Calculated properties

Ag3AuIn8 [I4/m] by hybrid DFT (HSE06) (remark: doubtful: it includes the strain energy of another functional's geometry) => energy relative to the P422 order 0.666 meV/atom
PtNi₃Ta₈ [I4₁22] by hybrid DFT (HSE06) (remark: doubtful: it includes the strain energy of another functional's geometry) => energy relative to the P422 order 3.020 meV/atom